Simulation summary

Calculations on Ge3Sn2SiN8 [Pm, #6] with DFT-PBE yield a ΔE_mix vs. Pm Ge3Si3N8 and Pm Ge3Sn3N8 of 14.70 meV atom⁻¹.
With DFT-PBEsol, we obtain for Ge3SnSi2N8 [Pm, #6] a ΔE_mix vs. Pm Ge3Si3N8 and Pm Ge3Sn3N8 of 43.62 meV atom⁻¹.